MgScZr (P4/nmm), neutral Sc-on-Zr antisite, 24-atom cell, from the pure elements by OFR2 (remark: doubtful: it includes the strain energy of another functional's geometry) => E_f 0.02 eV
rhombohedral Sc4IrCoNi2 (R-3m) by PBEsol (remark: without LO-TO splitting) => maximum zone-center phonon frequency (no LO-TO splitting) 279 cm-1
Cu3Au-type PtNi3 (311) surface, film thickness 5.4 Å by r2SCAN => calculated band-gap energy 0.00 eV
tetragonal SrCo2PAs (I4mm), Ir_Co defect, 1 out of 10 by PET-OMat-S (machine-learned potential) => substitution energy 0.07 eV
stannite-type Cu2ZnSnSe4, Bi_Se defect, 1 out of 16 by HSE06 (remark: doubtful: it includes the strain energy of another functional's geometry) => substitution energy 2.09 eV
trigonal CsYCdBr6 (P312), Cs_i (q = 0) defect, supercell of 27 atoms by DSH => calculated largest eigenvalue gap in the neighborhood of the Fermi level 3.732 eV, calculated HOMO-LUMO gap 2.405 eV, net magnetic moment of the simulation cell (spin only) 1 μB, maximum local spin moment 0.377 μB
tetragonal CoNi2Cu2Al5 (110) surface (P4mm), film thickness 4.1 Å by HSE06 => average DOS within approximately ±0.2 eV of the Fermi level 0.264 states/eV per atom, electron spin polarization in an energy window around E_F 11.02 %, maximum local spin moment 1.768 μB
hexagonal Pt2B (P6_3/mmc), Cl_B defect, 1 out of 8 by r2SCAN+D3(BJ) => substitution energy 3.56 eV
monoclinic Ta3V2C5 (100) surface (C2/m), film thickness 4.4 Å by PBEsol => surface formation energy 3.92 J m-2
trigonal Fe7GaAl4 (P-3m1) by PBEsol => lowest optical-branch frequency at the BZ center (negative for an imaginary mode) 94.43 cm-1
Sr2Cu4AsSb3 (P-4m2), neutral Sr vacancy, 30-atom cell, from the pure elements by r2SCAN+SOC (remark: doubtful: it includes the strain energy of another functional's geometry) => E_f 3.59 eV
monoclinic PtPd3Sb (C2/m), Ag_Pd defect (next to 6 Pd, 1 Pt and 5 Sb), 1 out of 18 by BEEF-vdW => average DOS within approximately ±0.4 eV of the Fermi level 0.622 states/eV per atom